{"compound": "tetragonal Rh5Pt2(100) surface", "space_group": "I4/mmm", "system": "6.7 Å slab", "method": "r²SCAN", "surface energy σ [J m⁻²]": 2.42}
{"compound": "orthorhombic Cs2PdTe2(010) surface", "space_group": "Immm", "system": "8.2 Å slab", "method": "GGA-PBEsol", "surface energy σ [J m⁻²]": 0.30}